DFT-PBEsol gives Au2CoIrSr8 [I4/mmm] (remark: doubtful) a spin polarisation near the Fermi level of -31.09 % and a maximum local spin moment of 0.445 μB.
HSE03 gives Co2GaY3 [P4/mmm] (remark: doubtful) a spin polarisation near the Fermi level of 5.88 %.
TM gives BiMn4Ni4Sb3 [P-43m] (remark: doubtful) a spin polarisation near the Fermi level of 65.97 %.
HLE17 predicts that CaZrCo2 [P4/mmm] has a spin polarisation near the Fermi level of -1.21 % and a maximum local spin moment of 1.288 μB.
DFT-r2SCAN predicts that Ni2Pd7 [Fmmm] has a spin polarisation near the Fermi level of -55.57 %.
DFT-r2SCAN gives CrFeCoSn [F-43m] (remark: doubtful: two programs disagree under PBEsol) a spin polarisation near the Fermi level of -40.76 %.
DFT-PBEsol predicts that CmPt2 [Fd-3m] (remark: doubtful) has a spin polarisation near the Fermi level of -5.76 %.
DFT-PBEsol predicts that AlCeGaZn2 [Imm2] has a spin polarisation near the Fermi level of 79.04 % and a maximum local spin moment of 0.637 μB.
DFT-r2SCAN gives L12 CoNi3 a spin polarisation near the Fermi level of -76.76 % and a maximum local spin moment of 1.945 μB. As measured, CoNi3 (Fm-3m) has an ordered moment of 1.9 μB (for Co, neutron diffraction).
rVV10 predicts that TaMoS3Te [P3m1] (+1% biaxial strain in the (0001) plane) has a spin polarisation near the Fermi level of -5.36 %, a maximum local spin moment of 0.257 μB, an E_strain of 2.191 meV/atom and a mean in-plane normal stress in the tension-positive convention of 1.612 GPa.
HISS predicts that FeSbV [P6_3/mmc] (+3% uniaxial strain along [1-100], other dimensions held) (remark: doubtful) has a spin polarisation near the Fermi level of 16.30 % and a maximum local spin moment of 2.575 μB.
DFT-r2SCAN predicts that Zr4VCr3Ge4 [C2/m] (remark: doubtful) has a spin polarisation near the Fermi level of -0.07 %.
r²SCAN+rVV10 predicts that YTiF6 [Fm-3m] has a spin polarisation near the Fermi level of 100 % and a maximum local spin moment of 0.778 μB.
DFT-r2SCAN predicts that Ge2NbTiY2 [P-4m2] has a spin polarisation near the Fermi level of 42.50 %, a maximum local spin moment of 0.188 μB, a direction-averaged Drude plasma frequency of 2.741 eV, an in-plane Drude plasma frequency of 3.184 eV, an intraband plasma frequency ωp (E ∥ c) of 1.506 eV and a direction-averaged ρλ of 22.89 10⁻¹⁶ Ω m².
DFT-r2SCAN predicts that Co3CuMo2 [P-6m2] has a spin polarisation near the Fermi level of -24.76 % and a maximum local spin moment of 1.637 μB.
DFT-r2SCAN gives Ru4TiV3 [Im-3m] a spin polarisation near the Fermi level of 59.64 % and a maximum local spin moment of 0.963 μB.
WC predicts that AuCoP2Sr2 [P-6m2] (remark: doubtful) has a spin polarisation near the Fermi level of -58.79 % and a maximum local spin moment of 0.989 μB.
DFT-r2SCAN predicts that CaCuF6 [R-3] (+0.8% biaxial strain in the (0001) plane) has a spin polarisation near the Fermi level of 100 %, a maximum local spin moment of 0.656 μB, an E_strain of 0.264 meV/atom and a mean in-plane normal stress in the tension-positive convention of 0.264 GPa.
DFT-HSE06 predicts that ErFe2Si2 [I4/mmm] (-1% biaxial strain in the (001) plane) has a spin polarisation near the Fermi level of 6.62 % and a maximum local spin moment of 2.989 μB.
DFT-HSE06 gives V4RhAu3 [I4/mmm] (on the lattice of Ta4RhAu3) a spin polarisation near the Fermi level of -23.72 % and a maximum local spin moment of 2.383 μB.
optB88-vdW gives Mo2S3Se3V [P3m1] a spin polarisation near the Fermi level of -9.66 %.
LDA (VWN) predicts that MnSb2 [I4/mcm] (remark: doubtful) has a spin polarisation near the Fermi level of 9.46 %.
DFT-r2SCAN gives NbSi2TiY2 [P-4m2] a spin polarisation near the Fermi level of 41.36 % and a maximum local spin moment of 0.188 μB.
WC gives Dy2InOSc [P4/mmm] a spin polarisation near the Fermi level of -92.64 % and a maximum local spin moment of 4.652 μB.